## ZrTiSe2Te2 [#156], S_Te defect (next to 3 Ti), 1 in 8
r²SCAN+D3(BJ) results
lattice constant a: 3.747 Å
lattice constant c: 12.81 Å
mean distance from the doped site to its 3 nearest neighbours: 2.452 Å
change in volume per atom: -1.903 %

## MgAu8Ga2 [#12]
DFT (PBEsol) results
lattice constant a: 14.99 Å
lattice constant b: 3.974 Å
lattice constant c: 6.568 Å
density: 15.64 g/cm³
mean distance to the nearest neighbour: 2.723 Å
β of the conventional cell: 109.3 °

## Cs2CuBrCl6(100) slab [#139], 3.7 Å film
SG4 results
ionization energy: 5.88 eV

## Ce2SeF4 [#166]
DFT (PBEsol) results
formation energy: -3.44 eV/atom

## SrCaZnAs2(010) slab [#36], 8.2 Å film
DFT (r2SCAN) results
electron affinity: 1.84 eV

## In2AlSb3 [Imm2], (010) surface, 20.3 Å film
hybrid DFT (HSE06) results
theoretical band gap: 1.23 eV

## Ca4GeTe3S2 [#1]
hybrid DFT (HSE06) results
mean distance from Te to its nearest neighbour: 3.025 Å

## NbW6Mo5 [#71], V_W (q = 0) defect (next to 6 Mo and 2 Nb), 24-atom cell, from the pure elements
PET-OMat-S (machine-learned potential) results
formation energy: 3.07 eV

## Ti3MoC4(11-20) slab [#166], 6.1 Å film
r²SCAN+rVV10 results
surface energy: 3.73 J/m2

## Nb3Ta [Fmmm]
DFT (r2SCAN) results
lattice constant a: 6.618 Å
lattice constant b: 6.607 Å
lattice constant c: 13.18 Å
density: 10.59 g/cm³
mean distance to the nearest neighbour: 2.847 Å
mean distance from Ta to its 8 nearest neighbours: 2.860 Å

## CsKPdH6 [#216]
DFT (PBEsol) results
formation energy: -0.27 eV/atom

## AuZn2Ga [P4/mmm]
DFT (PBEsol) results
remark: without LO-TO splitting
highest zone-center phonon frequency: 218 cm-1